First-principles data

[r²SCAN+rVV10] Si(111)(2×2) + 1.3 H/nm², adsorbed on the bare adatom–rest-atom surface, reaction 1/2 H2(g) → H(surface), 1.53 nm² cell (remark: this method missed its lab check on metals): ΔE_r averaged over coverage from 0 to this value = -0.94 eV
[RPBE//r²SCAN+rVV10] initially bare Al(111), after adsorbing 10.9 Br per nm², reaction HBr(g) → Br(surface) + 1/2 H2(g), 0.83 nm² cell (remark: r2SCAN+rVV10 missed its lab check; a rebuilt layer, which a real surface needn't reach): ΔE_r averaged over coverage from 0 to this value = -0.92 eV
[HSE06//r²SCAN+rVV10] Si₀.₅Ge₀.₅(100)-(2×1) precovered with 1 ML H (one per dimer atom), after adsorptive uptake of 0.8 O/nm², reaction H2O(g) → O(surface) + H2(g), 1.23 nm² cell (remark: r2SCAN+rVV10 missed its lab check on metals; a rebuilt layer, which a real surface needn't reach; one random arrangement of the alloy): ΔE_r averaged over coverage from 0 to this value = -0.80 eV
[RPBE//r²SCAN+rVV10] initially bare monoclinic HfO2(-111), after replacing 5.3 O per nm² by 2 F each, reaction O(surface) + F2(g) → 2 F(surface) + 1/2 O2(g), 1.31 nm² cell (remark: not checked against measurements): ΔE_r averaged over coverage from 0 to this value = -4.45 eV
[r²SCAN+rVV10] NH₂/NH-terminated β-Si₃N₄(0001) (6.0/6.0 per nm²) after swapping 4.0 NH₂ per nm² for Br, reaction NH2(surface) + HBr(g) → Br(surface) + NH3(g), 1.50 nm² cell (remark: not checked against measurements): ΔE_r averaged over coverage from 0 to this value = -0.36 eV, mean energy change of the reaction on going from 2.0 nm⁻² to this coverage = -0.28 eV
[r²SCAN+rVV10] clean Cu(111) surface after uptake of 13.7 Cl atoms/nm², reaction HCl(g) → Cl(surface) + 1/2 H2(g), 0.66 nm² cell (remark: this method missed its lab check; a rebuilt layer, which a real surface needn't reach): ΔE_r averaged over coverage from 0 to this value = -0.67 eV
[HSE06//r²SCAN+rVV10] α-cristobalite SiO2(101) with 4.9 single silanols per nm², after replacing 0.6 OH per nm² by Cl, reaction OH(surface) + 1/2 Cl2(g) → Cl(surface) + 1/2 O2(g) + 1/2 H2(g), 1.63 nm² cell (remark: not checked against measurements): ΔE_r averaged over coverage from 0 to this value = 1.80 eV
[r²SCAN+rVV10] clean Pt(111) surface after uptake of 11.2 H atoms/nm², reaction 1/2 H2(g) → H(surface), 0.80 nm² cell (remark: this method missed its lab check; r2SCAN+rVV10's magnetism here may be an artefact): ΔE_r averaged over coverage from 0 to this value = -0.51 eV, mean energy change of the reaction on going from 7.5 nm⁻² to this coverage = -0.43 eV